With DFT-LDA, we obtain for MnFe2ZnN in P4/mmm an electronic DOS in a window of about ±0.2 eV centered on the Fermi energy of 0.999 states/eV per atom, an electron spin polarization in an energy window around EF of -15.86 % and a maximum local spin moment of 2.341 μB.
Calculations on MgSe2 in R-3m ((0001) in-plane biaxial strain of +2.4%) with AM05 yield an electronic DOS in a window of about ±0.2 eV centered on the Fermi energy of 0.078 states/eV per atom, an energy relative to the unstrained structure of 7.275 meV/atom and an average in-plane stress (σxx + σyy)/2 (tensile > 0) of 1.935 GPa.